Calculations on the $\mathrm{B_{C}}$-$\mathrm{O_{C}}$ associate in 4H-silicon carbide (P6$_3$mc) (4H host, defect with charge +1 and Cs point-group symmetry) with PBEsol at r²SCAN's lattice yield a mean B–Si distance (defect B to 3 Si neighbours) of 1.891 Å and a mean O–Si distance (defect O to 3 Si neighbours) of 1.935 Å.
With PBEsol at r²SCAN's lattice, we obtain for B on Si's site next to a vacancy of Si in diamond cubic Si (Fd-3m) (charge -1, C3v symmetry) (remark: the ground state's spin is unsure) a mean B–Si distance over 3 neighbors of the defect B atom in a 64-site cell of 2.029 Å.